DFT results

VMoN (vanadium molybdenum nitride) [No. 129] (at the lattice parameters of NbMoN) was studied in PBEsol+DMFT, where its largest local d moment surviving at long times in the paramagnet equals 0.476 μ_B, its largest unscreened (instantaneous) d-shell local moment equals 1.870 μ_B and its mass enhancement m*/m equals 1.484.
Within AM05, rutile germanium dioxide [No. 136] (+1% [001] uniaxial strain) is found to have an E(ε) − E(0) of 1.140 meV/atom and a uniaxial stress (tension positive) of 3.988 GPa.
intermetallic Ag5Cu3 [No. 123] (+1.5% [110] uniaxial strain) was studied in EAM (force field), where its atomic volume equals 15.1 Å3/atom.
Within HSE06, A15 Nb3Ir is found to have a density of electronic states g(E) within roughly 0.2 eV on either side of the Fermi level of 0.397 states/eV per atom.